{"compound": "SnSi3Se8", "space_group": "C2", "method": "HSE", "E_form [eV per atom]": -0.47}